Calculations on a Cl atom (in Cl3Hf; bonded to Hf, and to Y of the surface; one of 2 alike) of reacted HfCl4 (split into Cl3Hf (on O and Y) and Cl (on Y)) on hydroxylated bixbyite Y2O3(111), with 3.1 bridging OH per nm² (coverage 0.52 per nm²) with HSE06 ΔSCF on r2SCAN+rVV10 geometries (remark: not checked against measurements; other products may be lower) yield a core-level Cl 2p3/2 binding-energy shift (relative to Cl bonded to Hf in gaseous HfCl4) of -4.01 eV.
With PBEsol, we obtain for tetragonal (P42/nmc) HfO2 with La on 6.25% of the cation sites and compensating vacancies on 1.56% of the O sites (clamped to the polar phase's (001) plane at 0% biaxial strain, in its own lowest orientation, one quasi-random Hf30La2O63 cell) (remark: not checked against measurements; the tetragonal cell is distorted, and is tetragonal only on average) a mean optical permittivity of 5.11.
Calculations on C on N's site next to Ti on Al's site in wurtzite AlN [P63mc] (charge +1, spin 1/2, about C3v symmetry, nucleus: Ti with 3 N at 1.92 Å and 1 C at 1.97 Å, part of the defect, 1.97 Å from the atom with the most spin) with HSE06 yield a net spin on the atom (in its Voronoi cell) of 0.209 electrons, a net s spin on the atom (in its PAW sphere) of 0.026 electrons, a net p spin on the atom (in its PAW sphere) of 0.027 electrons and a net d spin on the atom (in its PAW sphere) of 0.187 electrons.
Calculations on an added Al atom (bonded to 5 O at 1.77 to 2.00 Å; 1.0 Å into the monoclinic HfO2 from the interface) at an O vacancy with 2 Al in place of 2 Hf beside it (charge +2; 1.2 Å into the monoclinic HfO2 from the interface) in a stack of m-HfO$_{2}$(001)/a-SiO$_{2}$ heterostructure with r2SCAN ΔSCF on HSE06 geometries (remark: atoms' shifts narrowly missed their lab check; one small model of the interface; atoms move off their sites) yield a core-level Al 2p binding energy (from the valence band maximum of monoclinic HfO2, calibrated to one measured line) of 73.55 eV.
Calculations on Ru(chd)(CO)3 adsorbed on Ru(10-15) (chd: 1,3-cyclohexadiene) with r2SCAN+rVV10//rev-vdW-DF2 (remark: the same calculation in rev-vdW-DF2 missed its lab check; some starts fell apart, so it may be short-lived) yield an adsorption energy (negative if bound) of -5.06 eV and a formation energy (against Ru(s), CH4(g), H2O(g) and H2(g)) of 8.53 eV.
Calculations on an O atom (bonded to 3 In; 3.63 Å from the defect) at an O vacancy (charge 0; the missing O was bonded to 3 In; nearest metals In at 1.8 Å, In at 1.9 Å, In at 2.2 Å, Zn at 3.4 Å and Zn at 3.5 Å) in amorphous InZnO_x (In/Zn = 5/1) with r2SCAN (remark: not checked against measurements; a learned potential made the glass; it may ionize in a larger cell; includes a lasting rearrangement of the glass; with the core hole its sign may differ) yield an initial-state O 1s binding-energy shift (relative to its element's mean in the defect-free film) of -0.17 eV and an initial-state O 1s binding-energy shift (relative to the same atom without the defect) of -0.11 eV.
Calculations on the band of the bend of CH bonded to two C and Ru (mixed with the C-C stretch of CH bonded to two C and Ru; the 4th highest in wavenumber of 6 such; 2 modes per cell) at the reacting site after the step RuCp2 → Ru(C5H5)* + C5H5* on Ir(111) + 1/4 ML O (fcc hollows, 2×2) (1.0 nm² per periodic cell) with r2SCAN+rVV10 (remark: such values missed their lab check in r2SCAN+rVV10; the product may have lower forms) yield a harmonic wavenumber of the band's lowest mode of 1009 cm-1 and a harmonic wavenumber of the band's highest mode of 1017 cm-1.
With PBEsol, we obtain for the band of the bend of CH bonded to two C (the 5th highest in wavenumber of 9 such; 2 modes per cell) at the reacting site after the step N-H* + SiPh(OMe)3 → N-SiPh(OMe)2* + MeOH on NH$_{2}$/NH-terminated β-Si$_{3}$N$_{4}$(0001) (6.0 NH$_{2}$ nm⁻², 6.0 NH nm⁻²) (1.5 nm² per periodic cell) (remark: not checked against measurements; the product may have lower forms) an infrared intensity (per cell, field normal to the surface) of 11 km/mol.
Calculations on the point defect Au$_\text{Al}$ in α-Al$_{2}$O$_{3}$ [No. 167] (charge 0, spin 1, about C3 symmetry, nucleus: Al with 6 O at 1.82 to 1.99 Å, 3.25 Å from the atom with the most spin, mean of 3 alike) with r2SCAN on HSE06 geometries yield a quadrupole coupling eQVzz/h of ²⁷Al of -3.27 MHz and a net spin on the atom (in its Voronoi cell) of 0.000 electrons.
With r2SCAN, we obtain for an In atom (bonded to 6 O; 3.77 Å from the defect) at an O vacancy (charge 0; the missing O was bonded to 4 In; nearest metals In at 1.8 Å, In at 2.1 Å, In at 2.4 Å, In at 2.6 Å and In at 3.8 Å) in amorphous indium gallium zinc oxide with an atomic ratio of In:Ga:Zn = 3:1:1 (remark: such values missed their lab check, which had only other elements; a learned potential made the glass; the sign means little, as η is near 1) a quadrupole coupling C_Q of ¹¹⁵In of -157 MHz and a field-gradient asymmetry η of 0.99.
With PBEsol, we obtain for rock-salt MgO with 6 Be for Mg in 16 formula units (lowest arrangement found, stress-free, space group P1, pseudocubic axes a ≤ b ≤ c, single domain at 0 K and fixed strain) (remark: not checked against measurements; the rock-salt cell is probably only metastable; the rock-salt cell is far from its ideal form; r2SCAN+rVV10 misses the rise in permittivity seen in real (Be,Mg)O films) a permittivity between fields of ±1 MV/cm (along c) of 24.5, a polarization induced by 1 MV/cm (along c, in the stiffer sense) of 1.90 μC/cm², an energy density stored at 1 MV/cm (along c, in the stiffer sense) of 0.92 J/cm³, a polarization induced by 1 MV/cm (along c, in the softer sense) of 2.26 μC/cm² and an energy density stored at 1 MV/cm (along c, in the softer sense) of 1.16 J/cm³.
Calculations on Ca on Ga's site next to a vacancy of N in wurtzite GaN [P63mc] (charge +1, spin 1/2, about Cs symmetry, nucleus: Ga with 4 N at 1.93 to 1.99 Å, 3.04 Å from the atom with the most spin, mean of 2 alike) with r2SCAN on HSE06 geometries (remark: rough, as it's sensitive to the k-mesh; the isotropic part lacks core polarization; in a test radical the isotropic part was over 25% off the all-electron value) yield an isotropic ⁶⁹Ga hyperfine coupling a of 34.1 MHz and an axial ⁶⁹Ga hyperfine coupling b (A∥ = a + 2b) of 1.87 MHz.
Calculations on ZnO [P63mc] (wurtzite structure, under a constant hydrostatic pressure of 4 GPa, in tension along [2-1-10], other stresses relaxed, stress and strain counted from the hydrostatic state) with r2SCAN (remark: not checked against measurements) yield an ideal tensile strength (first peak of the true stress) of 12.9 GPa and an engineering tensile strain at the peak stress of 15.8 %.
Calculations on a free-standing (011) film of 8 cation layers cut from polar orthorhombic (Pca21) ZrO2 (polar axis c, at -1.5% biaxial strain, with 1 × (OH⁻ added on the positive face and H⁺ added on the negative face) per 37 Å² cell) with LDA on r2SCAN+rVV10 geometries (remark: not checked against measurements; the bare film is only metastable) yield an energy change from the bare film (per pair of charges put on the faces, taking up H2O, negative if favorable) of -3.701 eV.
Calculations on an O vacancy near the interface of SiO2 on the polar faces of 4H-SiC (5.2 Å into the amorphous SiO2 from interface 1, the Si face, (0001), of 4H-SiC against SiO2, total charge 0, reaction: Si-Si + NH3 → Si-NH2 + H-Si) with HSE06 (remark: one path at one site in one model; an end point may not be fully relaxed; not checked against measurements) yield a reverse barrier of 2.30 eV.
Calculations on H2O2-mediated Nb–O bond scission in the Nb2O5 model cluster NbO(OH)2-ONbO(OH)2 in water without cleavage of the etchant's O–O bond (+3 explicit H₂O, c(etchant) = 1 mol/L, metal first coordinates the entering group, alternative to the most favorable path found) with PBE0-D3(BJ)/SMD//B3LYP-D4 (remark: this method missed its lab check; the metal has fewer neighbors than in many solids, so may react far more easily than its film; the metal may hold too few waters; ωB97M-V's barriers on metals are below measured ones; forms with a further bridge, which can be much lower, were left out) yield a Gibbs energy barrier at 25 °C (largest rise from the reactants or any minimum reached first) of 45.2 kJ/mol.